Computed values

hexagonal ZnTiO3(10-11) surface, t_film = 8.4 Å by HSE06 → calculated direct band gap 4.458 eV; vs experiment: bulk ZnTiO3 (R-3): band gap = 3.1 eV